Simulation summary

BaRhIn2 (space group Cmcm) / GGA-PBEsol / ΔEf -0.5 eV per atom
Sc3S2 (space group R-3c) / mBEEF (remark: doubtful: it includes the strain energy of another functional's geometry) / ΔEf -1.5 eV per atom
YScInN3 (space group P4/nmm) / r2SCAN+rVV10 / ΔEf -1.4 eV per atom
Ba3NiRu2Ir3Sb2As4 (space group P1) / GGA-PBEsol / ΔEf -0.6 eV per atom
Ca3Ir2Zn3 (space group Cmcm) / r2SCAN+SOC (remark: doubtful: it includes the strain energy of another functional's geometry) / ΔEf -0.4 eV per atom
Ta2TiO6 (space group Cm) / GGA-PBEsol / ΔEf -2.9 eV per atom
Sc2Co3RhSn2 (space group Fmmm) / HSE / ΔEf -0.6 eV per atom
ZrTi2Sn2S10 (space group C2/m), sheet, 1 layer / r2SCAN+rVV10 (remark: doubtful: it includes the strain energy of another functional's geometry) / ΔEf -1.1 eV per atom
RuInO4 (space group P2/c) / GGA-PBEsol (remark: not the ground state; doubtful) / ΔEf -1.2 eV per atom
AgCdGaTe3 (space group Cm) / rMS-RPBEl (remark: doubtful: it includes the strain energy of another functional's geometry) / ΔEf -0.3 eV per atom
Zr2TiV3N8 (space group Cm) / HSE / ΔEf -1.3 eV per atom
Sc4Au2AgGa (space group R-3m) / HSE (remark: doubtful: it includes the strain energy of another functional's geometry) / ΔEf -0.7 eV per atom
Zr3NbTe8 (space group R-3m), sheet, layer count 1 / HSE06+D3(BJ) (remark: doubtful: it includes the strain energy of another functional's geometry) / ΔEf -0.7 eV per atom
Ti6Al2O (space group P-3m1) / vdW-DF-C09 (remark: doubtful: it includes the strain energy of another functional's geometry) / ΔEf -0.9 eV per atom
ScAuIn (space group P63/mmc) / r2SCAN+SOC (remark: doubtful: it includes the strain energy of another functional's geometry) / ΔEf -0.7 eV per atom
Cs2Cu2SSe (space group Amm2) / HSE / ΔEf -0.9 eV per atom